DFT results

amorphous Si₃N₄ film surface with NH₂ and NH site densities of 4.3 and 4.3 nm⁻², respectively, reaction N-H* + SiMe3(OMe) → N-SiMe3* + MeOH (SiMe3(OMe) = methoxytrimethylsilane), surface cell area 1.16 nm² / optB88-vdW//r²SCAN+rVV10 (remark: not checked against measurements; its edge-sharing tetrahedra may be unusually reactive; one patch of a glass that a learned potential made; the slab has a lower form) / reaction energy to the adsorbed products, relative to the separated reactants -0.32 eV / overall reaction energy, separated reactants to separated products 0.11 eV / E_des of the gaseous product 0.43 eV
rhombohedral Y₂Rh₃Ge in R3̄m / DFT-r2SCAN / a (hexagonal axes) 5.570 Å / c_hex 11.826 Å
fluorinated (110) face of rutile-phase SnO₂ carrying 9.3 fluorine atoms per square nanometer, reaction Sn* + 4 F* + 3 HCl(g) → Sn vacancy + SnFCl3(g) + 3 HF(g) at a top Sn atom (originally bonded to 5 O and 1 F), 1.29 nm² supercell / HSE06-D3(BJ)//r²SCAN+rVV10 (remark: r2SCAN+rVV10 missed its lab check on which materials etch; sensitive to the slab's thickness) / overall reaction energy per removed atom 4.33 eV
the gas-phase dissociation Zr(NMe2)⁺ (rearranged) → Zr⁺ + NMe2 / ωB97M-V//ωB97X-D3(BJ) (remark: not checked against measurements; an atom's spin-orbit lowering may be too small) / dissociation energy (T = 0 K) 4.24 eV
anatase TiO2 with 1 Mg for Ti and 1 W for Ti in 8 formula units, lowest arrangement found, stress-free, space group P-42m, the ideal anatase cell's axes a ≤ b, single domain at 0 K and fixed strain / DFT (LDA) (remark: the same calculation in r2SCAN+rVV10 missed its lab check) / isotropic average of the static dielectric tensor 36.3 / total (electronic + ionic) dielectric constant along a 43.3 / static εr along b 43.3 / static relative permittivity along the c axis 22.1
gaseous HfCp2(OH)2⁺, doublet, cation of: bis(cyclopentadienyl)dihydroxohafnium / ωB97X-D3(BJ) / highest Hirshfeld spin population on one cyclopentadienyl ligand 0.76 / Hirshfeld spin population on each OH ligand 0.03
(101) face of alpha-cristobalite SiO₂ carrying 4.9 hydroxyls per square nanometre as single silanols, surface O atom (bonded to H and Si, and to Al of the adsorbate; donating an H bond to O; level with the adsorbate-free surface's top heavy atom) beside intact adsorbed Al2Cl6, adsorbed at a surface density of 0.61 × 10¹⁴ per cm² / HSE06 ΔSCF on r²SCAN+rVV10 geometries (remark: its lab check passed, but had no case like this; partly dissociated, with a bond stretched by over 18%; at best metastable, as a reacted form is lower) / O 1s core ionization energy (relative to the vacuum level of the surface with no adsorbate, calibrated using one experimental peak) 540.40 eV / O 1s BE shift from the substrate signal 2.45 eV
pair of neutral Ti and Ni atoms in vacuum, lowest state found, classical two-body scattering using the repulsive portion of V(R), COM collision energy / scalar-relativistic ωB97M-V (remark: not checked against measurements) / elastic momentum-transfer cross section Qm at 100 eV 2.99 Å² / elastic momentum-transfer cross section Qm at 300 eV 1.85 Å² / elastic momentum-transfer cross section Qm at 1000 eV 1.01 Å² / elastic momentum-transfer cross section Qm at 3000 eV 0.520 Å²